Computed values

When the WOCl4⁻ + H2O channel of dissociative attachment to WOCl4(OH2) in the gas phase is calculated with PBE0-D3(BJ)//ωB97X-D3(BJ) (remark: not checked against measurements), the E_th (thermochemical, 0 K) is -3.00 eV. When the reaction Ir(CH2CHCH2)3(g) → Ir(s) + 3 CH2CCH2(g) + 3/2 H2(g) is calculated with ωB97M-V with measured sublimation enthalpies (remark: this method missed its lab check), the enthalpy of reaction at 298 K is 3.21 eV. We ran DFT-r2SCAN on ZrO2:Al (Pca2₁, 6.25% cation-site substitution, 1.56% of O sites vacant for charge balance) ((111) film at +2% biaxial strain, one quasi-random Zr30Al2O63 cell) (remark: not checked against measurements) and found that its one third of the trace of the static dielectric tensor at fixed strain is 28.3, its static dielectric constant normal to the film at fixed strain is 28.9, its mean electronic dielectric constant is 4.88, its static dielectric constant along the long a axis at fixed strain is 21.7, its b-axis static k value at fixed strain is 30.6 and its polar-axis (c) static dielectric constant, strain-clamped is 32.5. When a Zn atom (bonded to 4 O at 1.91 to 2.03 Å) in a-InGaZnO4 (cooling rate 3 K/ps) (defect-free, quenched sample 4) is calculated with DFT-r2SCAN (remark: such values missed their lab check; a learned potential made the glass), the ⁶⁷Zn C_Q is -22.9 MHz and the EFG asymmetry parameter η is 0.10. When 2H-WSe2 (P63/mmc) with V on 3.12% of the W sites (5.0×10²⁰ cm⁻³) (bulk layered crystal, periodic array of neutral dopants, at the undoped r2SCAN+rVV10 lattice, no spin-orbit coupling) is calculated with TASK on r2SCAN+rVV10 geometries (remark: the same calculation in HSE06 missed its lab check), the conductivity effective mass of the undoped host with the same number of holes in the rigid-band model is 0.836 m0 and the unscreened plasmon energy of the undoped host at matched hole density in the rigid-band approximation (RBA) is 0.912 eV. When the reactant complex of the gas-phase protolysis Pt(acac)2 + HCl → Pt(acac)Cl + Hacac (singlet; Hacac: acetylacetone (enol), acac: acetylacetonate) is calculated with PW6B95-D3(BJ)//ωB97X-D3(BJ) (remark: not checked against measurements), the enthalpy relative to the separated reactants at 298 K is -27.9 kJ/mol. When one impact of a neutral 5 eV H atom on Br-terminated Si(100)-(2×1) (one Br per dimer atom) (incident along the normal, aimed at a point 0.1 Å from the highest Si atom, on a line that passes 0.77 Å from Br 2.1 Å above the top and 0.10 Å from Si at the top, slab at 0 K, at the moment of the greatest force on the projectile) is calculated with r2SCAN molecular dynamics (remark: one trajectory, not a mean), the force F exerted on the projectile is 25.3 eV/Å, the distance r from the incident particle to the nearest Br atom is 1.05 Å and the height of the topmost host atom minus that of the projectile is -2.08 Å. We ran PBE0-D3(BJ)//ωB97X-D3(BJ) on the gas-phase reaction Hf(CH3)2Cp2 + cyclo[NHSiH2NHSiH2] → Hf(cyclo[NSiH2NHSiH2])(CH3)2Cp + CpH (second reactant: a molecular model of a silazane ring of two Si; surface modeled: silicon nitride) (remark: not checked against measurements; a structure keeps a stray imaginary mode) and found that its ΔH_rxn at 298 K is 56.8 kJ/mol. We ran HSE06-D3(BJ)//r2SCAN+rVV10 on the reaction MoF6 → MoF5* + F* at a full inhibitor layer of acetic acid (bound by AcOH + OH* → C2H3O2* + H2O; 3.4 per nm²) on a-SiO2 with a surface OH coverage of 4.1 per nm² (1.45 nm² cell) (remark: not checked against measurements; one patch of a glass that a learned potential made; the slab has a lower form) and found that its ΔE, separated reactants → adsorbed products is -0.12 eV. When vanadium(II) bromide (VBr2) (C2/m, #12) is calculated with RPBE//rev-vdW-DF2 (remark: open d shells are described poorly without a U; only collinear orders in a small cell were searched), the total magnetic moment per formula unit is 0.00 Bohr magnetons and the maximum local moment m_max is 2.61 Bohr magnetons. We ran PBEsol ΔSCF on r2SCAN+rVV10 geometries on a C atom (bonded to 3 H and C; C-C 1.50 Å; one of 3 alike) of intact adsorbed Si(OEt)4 on bare Ru(0001) (coverage 0.99 per nm²) (remark: not checked against measurements; the hole is probably overscreened in this small cell) and found that its core-level C 1s binding-energy shift (relative to C bonded to 3 H and C in gaseous Si(OEt)4, after adding the adsorbate-free surface's work function) is -0.10 eV. When the CH2NC* → CH2* + CN* step on ruthenium/silicon-terminated CsCl-type RuSi(110) is calculated with r2SCAN+rVV10//rev-vdW-DF2 (remark: not checked against measurements), the energy of reaction with all species adsorbed separately is 0.24 eV. When a C atom (bonded to 2 H, C and Zn) of intact adsorbed ZnEt2 on clean Mo(110) surface (coverage 0.89 per nm²) is calculated with RPBE ΔSCF on r2SCAN+rVV10 geometries (remark: its lab check passed, but had no case like this; at best metastable, as a reacted form is lower), the Fermi-referenced C 1s XPS binding energy calibrated to a single measured peak is 283.22 eV. When an interstitially incorporated O2 molecule in amorphous-phase In2O3 (at a site beside a void where it rests at charge 0 as a triplet O2 molecule, with O bonded to In at 2.62 Å, In at 2.64 Å, and O bonded to no metal) is calculated with DFT-r2SCAN (remark: a learned potential made the glass; not checked against measurements, and a related check on crystals missed; one site in one model), the (0/2−) level's depth below the conduction band minimum is 0.23 eV, the (0/−) level's depth below the conduction band minimum is 0.28 eV and the (−/2−) level's depth below the conduction band minimum is 0.18 eV. We ran r2SCAN on r2SCAN+rVV10 geometries on a slab model of the monoclinic HfO2 (111) surface (P21/c, free-standing, 5 cation layers) (with 5 H2O taken up on each face per 49 Å² cell) (remark: not checked against measurements; some molecules are loosely bound and turn easily; sensitive to the arrangement of H) and found that its absolute value of the vacuum-level discontinuity across the film is 0.01 eV. We ran r2SCAN+rVV10 on a wurtzite Al0.67Sc0.33N(0001) film sandwiched between two Al(111) electrodes under short-circuit boundary conditions (8 cation planes thick, ordered alloy with zigzag chains of the rarer cation, fcc Al strained to fit the film, abrupt single-domain model, with 1 N removed and 1 O added for each outermost cation at its top interface, polarized toward the top interface) (remark: not checked against measurements; an electrode reconstructed; carriers spilled into the film in r2SCAN+rVV10, so barriers and fields reflect a pinned band edge, not the interface) and found that its internal electric field along the film normal (positive along the polarization) is -6.7 MV/cm. We ran DFT-r2SCAN on silicon carbide (SiC) (P63mc, #186) (4H polytype, in compression along [0001], other stresses relaxed) and found that its compressive load per unit instantaneous area at 21.5% axial shortening is 98.2 GPa and its compressive load per unit instantaneous area at 22% axial shortening is 97.5 GPa. We ran harmonic transition-state theory on optB88-vdW//rev-vdW-DF2 on the reaction Rh(EtCp)* → Rh* + (EtCp)* on Rh(211) (remark: the same calculation in rev-vdW-DF2 missed its lab check on barriers; an earlier saddle may be higher) and found that its log10 of the rate constant of the forward reaction in s⁻¹ at 200 °C is 7.0, its log10 of the rate constant of the forward reaction in s⁻¹ at 300 °C is 8.0, its log10 of the rate constant of the forward reaction in s⁻¹ at 400 °C is 8.7 and its log₁₀(k_−1/s⁻¹), reverse step, per site with θ = 1 for each reacting adsorbate, T = 300 °C is 8.9. We ran dielectric-dependent range-separated hybrid r2SCAN on an adatom of O on free-standing puckered monolayer SnSe (remark: the same atoms are lower as another defect; one charge is never the lowest in HSE06 (negative U); an unsure charge correction; such values missed their lab check) and found that its (−/2−) level relative to the valence band maximum is 0.94 eV, its (−/2−) level's depth below the conduction band minimum is 1.25 eV and its absolute (-1/-2) transition level (vacuum level = 0) is -4.14 eV. We ran harmonic transition-state theory on r2SCAN+rVV10//rev-vdW-DF2 on *RhF6 + *AlI3 → *RhF5 + *AlFI3 on the mixed Al/Rh-terminated RhAl(110) surface (remark: the same calculation in rev-vdW-DF2 missed its lab check on barriers; an adsorbate has partly split; no saddle, as the path falls straight to the products; further bonds break past the saddle) and found that its log₁₀(k_−1/s⁻¹), reverse step, per site with θ = 1 for each reacting adsorbate, T = 300 °C is -29.3. We ran r2SCAN on HSE06 geometries on the vacancy–gallium complex (VZn–GaZn) in zinc oxide (ZnO) (charge 0, spin 1/2, about C1 symmetry, nucleus: Ga with 4 O at 1.80 to 1.90 Å, part of the defect, 4.77 Å from the atom with the most spin) (remark: the isotropic part lacks core polarization; in a test radical the isotropic part was over 25% off the all-electron value) and found that its A_iso(⁶⁹Ga) is -1.68 MHz and its axial hyperfine coupling constant b of ⁶⁹Ga (with A∥ = a + 2b) is 0.07 MHz. When 2H-MoSe2 (space group P63/mmc) doped with 2.0×10²¹ cm⁻³ tantalum occupying 12.5% of the molybdenum sites (bulk layered crystal, periodic array of neutral dopants, at the undoped r2SCAN+rVV10 lattice, no spin-orbit coupling) is calculated with HSE06 on r2SCAN+rVV10 geometries (remark: not checked against measurements), the doping-induced valence band edge shift (aligned at the host cores) is 0.248 eV, the spectral weight retained by the valence band edge is 88 %, the proportion of the VBM wavefunction residing on Ta is 8.6 %, the VBM spin splitting (minority − majority) is 0.148 eV, the shift of the conduction band minimum on doping, referenced to the host atomic cores is 0.100 eV and the retained spectral weight at the conduction band minimum (CBM) is 93 %. When a two-atom system of uncharged S and La in free space (lowest electronic state found, head-on collision, by centre-of-mass energy) is calculated with scalar-relativistic PBE0 (remark: not checked against measurements), the distance of closest approach r_0 at E = 1000 eV is 0.581 Å and the distance of closest approach r_0 at E = 3000 eV is 0.3944 Å. We ran DFT-r2SCAN on the tetragonal polymorph of ZrO2 (P42/nmc) (clamped to the polar phase's (111) plane at +2% biaxial strain, in its own lowest orientation) (remark: the same calculation in r2SCAN+rVV10 missed its lab check) and found that its total energy relative to the ferroelectric orthorhombic (Pca2_1) film is 21.9 meV per formula unit. When a Zn atom (bonded to 2 C) of gaseous diethylzinc (ZnEt2) (isolated molecule) is calculated with RPBE ΔSCF on r2SCAN+rVV10 geometries (remark: its lab check passed, but lacked some of these elements; its calibration, in a metal, may not carry over), the vacuum-referenced Zn 2p3/2 core-level binding energy calibrated against one experimental peak is 1028.28 eV. We ran r2SCAN+rVV10//rev-vdW-DF2 on the reaction Ni(iPr-amd)* + H* → Ni* + HiPr-amd* on Ni/Si-terminated NiSi(111) (HiPr-amd: N,N'-diisopropylacetamidine, iPr-amd: N,N'-diisopropylacetamidinate) (remark: this method puts whole depositions too far uphill) and found that its energy of reaction with all species adsorbed separately is 0.30 eV. We ran rev-vdW-DF2 on SiCl3F surface species on an MoSi2(112) slab (tetragonal, Si-terminated) and found that its F–Si bond distance in the adsorbate is 1.59 Å and its d_max(Si-Cl) within the adsorbate is 2.04 Å. We ran transition-state theory on r2SCAN+rVV10 on MoOF4 adsorbed on a full inhibitor layer of acetic acid (bound by AcOH + NH2* → C2H3O2* + NH3; 4.3 per nm²) on amorphous Si3N4 with 4.3 NH2 and 4.3 NH per nm² (1.16 nm² cell) (remark: not checked against measurements; one patch of a glass that a learned potential made; the slab has a lower form; with estimated vibrations) and found that its Arrhenius activation energy for molecular desorption (400 °C) is 1.17 eV, its log10(ν_des / s⁻¹) for desorption of the intact molecule at 400 °C is 15.9, its log10 of the rate constant for non-dissociative desorption in s⁻¹ at 250 °C is 4.6, its log10 of the rate constant for non-dissociative desorption in s⁻¹ at 400 °C is 7.1 and its log10 of the rate constant for non-dissociative desorption in s⁻¹ at 550 °C is 8.7. We ran r2SCAN+rVV10 on rock salt GaN with Hf on 6.25% of the cation sites and compensating vacancies on 2.08% of the cation sites (stress-free, one quasi-random Ga44Hf3N48 cell) (remark: not checked against measurements) and found that its a is 4.238 Å. We ran r2SCAN+rVV10 on ZnO (wurtzite), Na content 4.17% and Sc content 4.17% of cation sites (stress-free, one quasi-random Zn44Na2Sc2O48 cell) and found that its ρ is 5.497 g/cm³, its ω_eff,⊥ of the polar phonons (⊥ c) is 406 cm-1 and its ω_eff,∥ of the polar phonons (∥ c) is 372 cm-1. When the reaction Ru(tmm)(CO)3 → C7H5O3Ru* + H* (by C-H scission; Ru(tmm)(CO)3 = tricarbonyl(trimethylenemethane)ruthenium) at a full inhibitor layer of 3-hexyne (bound by hexyne → C6H9* + ½ H2; 3.4 per nm²), less one molecule per cell, on clean Co(0001) surface (1.47 nm² cell, gas at 10 Pa) is calculated with transition-state theory on optB88-vdW//r2SCAN+rVV10 (remark: not checked against measurements; an unconfirmed saddle; assumes that the H is carried off; the reference layer relaxed to a lower form; with estimated vibrations), the log10 of net reaction events per site per second at 150 °C, disregarding competing reactions is -0.2, the log10 of net reaction events per site per second at 250 °C, disregarding competing reactions is -0.5 and the log10 of net reaction events per site per second at 350 °C, disregarding competing reactions is -0.6. We ran r2SCAN+rVV10 on rescaled r2SCAN geometries on nitrogen hopping between interstitial positions in scandium trialuminide (Al3Sc) (Pm-3m, #221) (remark: not checked against measurements) and found that its 3D migration energy barrier E_m without zero-point correction is 1.10 eV and its 3D diffusion barrier with r2SCAN zero-point correction is 1.09 eV.